First-principles data

interstitial H in amorphous InGaZnO4 (cooling rate of 270 × 10¹² K/s), 168-atom sample no. 5; DD-PBE0 (remark: a learned potential made the glass; the activation energy is too high, to judge by measurements); long-range migration barrier from the deepest site (charge +1): 1.03 eV
bare β-Ga2O3(010), Si atom (in C4H12N2Si; bonded to 2 N, and to 2 O of the surface) of reacted SiH(NMe2)3 (split into C4H12N2Si (on Ga and O), H (on Ga) and C2H6N (on Ga)), coverage 0.73 per nm²; r2SCAN ΔSCF on r2SCAN+rVV10 geometries (remark: its lab check passed, but had no case like this; the surface is metastable, as it has a lower form; other products may be lower); core-level Si 2p3/2 binding energy (from the vacuum level of the adsorbate-free surface, calibrated to one measured line): 108.10 eV
hydroxylated wurtzite ZnO(10-10), with 3.0 terminal OH, 3.0 bridging OH and 3.0 H2O per nm², Hf atom (in C8H25HfN4; bonded to 4 N, and to O of the surface) of reacted Hf(NMe2)4 (turned into C8H25HfN4 (with H from the slab, on O)), coverage 0.75 per nm²; HSE06 ΔSCF on r2SCAN+rVV10 geometries (remark: not checked against measurements; other products may be lower; less sure for a transition metal in a compound); core-level Hf 4f7/2 binding-energy shift (relative to Hf bonded to 4 N in gaseous Hf(NMe2)4): 0.00 eV
bare Ir(111), band of the skeletal bend at CH bonded to two C and Ir (mixed with the skeletal bend at Ir bonded to two C and 9 Ir; bend of CH bonded to two C and Ir; the highest in wavenumber of 3 such; 2 modes per cell) at the reacting site before the step C5H5* + H* → CpH (earlier: CpH dissociates at a bond to H), 1.0 nm² cell; DFT (PBEsol) (remark: such values missed their lab check in r2SCAN+rVV10); harmonic wavenumber (intensity-weighted mean): 747 cm-1
gas-phase dissociative electron attachment e⁻ + AlMe2(CH2SiMe3) → AlMe(CH2SiMe3) + CH3⁻; CCSD(T)//ωB97X-D3(BJ) (remark: not checked against measurements); thermochemical threshold energy at 0 K: 3.48 eV
gas-phase abstraction Rh(EtCp)(chd) + Br → Rh(cyclo[CH2CHCHCHCHCH])(EtCp) + HBr, chd: 1,3-cyclohexadiene; transition-state theory with Eckart tunneling on ωB97M-V//ωB97X-D3(BJ) (remark: not checked against measurements; overstated, as the saddle lies below the reactants); log10 of the reaction probability per collision (100 °C, high-pressure limit): -1.9; log10 of the reaction probability per collision (200 °C, high-pressure limit): -2.1; log10 of the reaction probability per collision (300 °C, high-pressure limit): -2.2; log10 of the reaction probability per collision (400 °C, high-pressure limit): -2.3
product complex of the gas-phase silylation MnCp2 + SiH4 → Mn(SiH3)Cp + CpH, sextet; ωB97M-V//ωB97X-D3(BJ) (remark: not checked against measurements; a ground state's spin is unsure); enthalpy at 298 K relative to the separated reactants: 73.7 kJ/mol
bare β-Si3N4(0001), reaction SiCl3* → SiCl2* + Cl* (further dissociation; following Si2Cl6 → SiCl3* + SiCl3*; the grafted Si is bonded to one N of the surface; SiCl3 = trichlorosilyl), 1.50 nm² cell; transition-state theory on ωB97M-V//r2SCAN+rVV10 (remark: not checked against measurements; the starting surface has a lower form); log10 of the rate constant of crossing the barrier in s⁻¹ (100 °C): 3.9; log10 of the rate constant of crossing the barrier in s⁻¹ (200 °C): 5.7; log10 of the rate constant of crossing the barrier in s⁻¹ (300 °C): 6.9; log10 of the rate constant of crossing the barrier in s⁻¹ (400 °C): 7.8
non-crystalline In–Ga–Zn oxide with [In]:[Ga]:[Zn] = 1:4:1, Ga atom (bonded to 4 O; 3.38 Å from the defect) at interstitial H (charge -1; as a hydroxyl; nearest metals Ga at 2.4 Å, In at 2.7 Å, Ga at 3.0 Å, Ga at 3.3 Å and Ga at 3.4 Å); LAK on r2SCAN geometries (remark: such values missed their lab check; a learned potential made the glass; metals trap two of the electrons, and in HSE06 such forms are almost never as stable as charge +1; includes a lasting rearrangement of the glass); quadrupole coupling C_Q of ⁷¹Ga: 31.3 MHz
α-cristobalite SiO2(101) with 4.9 single silanols per nm², etch step (*O)SiCl3 + Cl2(g) → *OCl + SiCl4(g) (Cl2 breaking the last Si-O back bond; once the site has reacted with 2 HCl), 1.63 nm² cell; r2SCAN+rVV10 (remark: this method missed its lab check on barriers; a lower path may exist); activation barrier (from the adsorbed state): 2.78 eV; transition-state energy (relative to the separated reactants): 2.47 eV; reverse barrier (from the adsorbed products): 1.37 eV; overall barrier (largest rise from any state to a later one, desorption included): 2.78 eV
single Pd adatom at an A step (with a square microfacet) of Co(0001); transition-state theory on r2SCAN+rVV10 with RPBE's prefactor (remark: this method missed its lab check on barriers; the prefactor is assumed, and may be tenfold off); rate per path of descending the step by exchange (25 °C): 1.2e+10 s⁻¹; rate per path of descending the step by exchange (100 °C): 3.3e+10 s⁻¹
cubic Y2O3 (Ia-3, No. 206), N_O–Al_Y center, charge +2, spin 1/2, on the Y site with 6 O at a mean 2.28 Å, about C1 symmetry, nucleus: Al with 3 O at 1.78 to 1.81 Å and 1 N at 1.92 Å, part of the defect, 1.92 Å from the atom with the most spin; hybrid DFT (HSE06) (remark: the isotropic part lacks core polarization); isotropic ²⁷Al hyperfine coupling a: -27.0 MHz; axial ²⁷Al hyperfine coupling b (A∥ = a + 2b): -0.60 MHz